Simulation summary

Calculations on HfCo<sub>2</sub>Al<sub>5</sub> in I4/mmm with r2SCAN yield an E<sub>form</sub> of -0.5 eV per atom.
Calculations on Na<sub>2</sub>MgHfSe<sub>4</sub> in P2/m with r2SCAN yield an E<sub>form</sub> of -1.5 eV per atom.
With r2SCAN, we obtain for NiRhCuZn in F-43m an E<sub>form</sub> of -0.1 eV per atom.
Calculations on Rb2NaScBr6 in Fm-3m with r2SCAN+rVV10 yield an E<sub>form</sub> of -2.0 eV per atom.
With r2SCAN, we obtain for La<sub>2</sub>V<sub>3</sub>Si<sub>4</sub> in P2<sub>1</sub>/c an E<sub>form</sub> of -0.5 eV per atom.
Calculations on LaZr<sub>3</sub>N<sub>4</sub> in P6<sub>3</sub>/mmc with r2SCAN yield an E<sub>form</sub> of -1.8 eV per atom.
Measurements on InTe (I4/mcm) find a formation enthalpy of -17.2 kcal/mol (298 K). Calculations on InTe in P4/m with r2SCAN+rVV10 yield an E<sub>form</sub> of -0.3 eV per atom.
With r2SCAN+rVV10, we obtain for K<sub>3</sub>NaNp<sub>3</sub>Se<sub>8</sub> in R-3m an E<sub>form</sub> of -1.6 eV per atom.
Calculations on BaRu<sub>2</sub>In<sub>9</sub> in P6/mmm with r2SCAN yield an E<sub>form</sub> of -0.3 eV per atom.
Calculations on NpSbTe4 in C2/m with r2SCAN+rVV10 yield an E<sub>form</sub> of -0.5 eV per atom.
With r2SCAN, we obtain for Rb<sub>2</sub>HgCdF<sub>6</sub> in Fm-3m an E<sub>form</sub> of -2.4 eV per atom.
Calculations on Na<sub>2</sub>ScInO<sub>4</sub> in P2/m with r2SCAN yield an E<sub>form</sub> of -2.5 eV per atom.
With r2SCAN, we obtain for SmScSe<sub>3</sub> in Cmcm an E<sub>form</sub> of -2.1 eV per atom.
With r2SCAN+rVV10, we obtain for Cs<sub>2</sub>LiCuCl<sub>4</sub> in Fddd an E<sub>form</sub> of -1.9 eV per atom.
Calculations on CrNiPt2 in P4/mmm with r2SCAN yield an E<sub>form</sub> of -0.3 eV per atom.
With r2SCAN, we obtain for LaYPd4Ga2 in P-6m2 an E<sub>form</sub> of -0.9 eV per atom.
With r2SCAN, we obtain for BiAmV<sub>2</sub>O<sub>8</sub> in I-4m2 an E<sub>form</sub> of -2.6 eV per atom.
With r2SCAN, we obtain for PdCu<sub>6</sub>Au in P-6m2 an E<sub>form</sub> of -0.1 eV per atom.
With r2SCAN, we obtain for FeNi2InN in P4/mmm an E<sub>form</sub> of -0.1 eV per atom.
Calculations on PtSe<sub>2</sub> in Pbca with r2SCAN+rVV10 yield an E<sub>form</sub> of -0.3 eV per atom.
With r2SCAN, we obtain for Ti2RhIrSb2 in Pm an E<sub>form</sub> of -0.9 eV per atom.
With r2SCAN, we obtain for BaSrEuBiO<sub>6</sub> in P-1 an E<sub>form</sub> of -2.5 eV per atom.
With r2SCAN, we obtain for Ca2Ag3InAl4 in P-4m2 an E<sub>form</sub> of -0.3 eV per atom.
Calculations on CsRbH<sub>2</sub>Cl<sub>4</sub> in I422 with r2SCAN+rVV10 yield an E<sub>form</sub> of -1.5 eV per atom.
Calculations on C17H13CoN2Se2 in P-1 with r2SCAN+rVV10 yield an E<sub>form</sub> of 0.1 eV per atom.
With r2SCAN, we obtain for Pb<sub>2</sub>Mg(BO<sub>3</sub>)<sub>2</sub> in C2/m an E<sub>form</sub> of -2.2 eV per atom.
Calculations on Nb<sub>2</sub>FeCo<sub>3</sub> in P6<sub>3</sub>/mmc with r2SCAN yield an E<sub>form</sub> of -0.1 eV per atom.
Calculations on Rb2Ce2MgS6 in C2/m with r2SCAN+rVV10 yield an E<sub>form</sub> of -1.8 eV per atom.
Calculations on C<sub>24</sub>H<sub>27</sub>NO<sub>6</sub> in P1 with r2SCAN+rVV10 yield an E<sub>form</sub> of -0.3 eV per atom.
With r2SCAN+rVV10, we obtain for Rb<sub>2</sub>Sc<sub>2</sub>NpTe<sub>6</sub> in C2/m an E<sub>form</sub> of -1.4 eV per atom.
With r2SCAN, we obtain for La<sub>8</sub>Ir<sub>4</sub>Ag in C2/m an E<sub>form</sub> of -0.6 eV per atom.
Calculations on LuSc(BO<sub>3</sub>)<sub>2</sub> in R-3 with r2SCAN yield an E<sub>form</sub> of -3.3 eV per atom.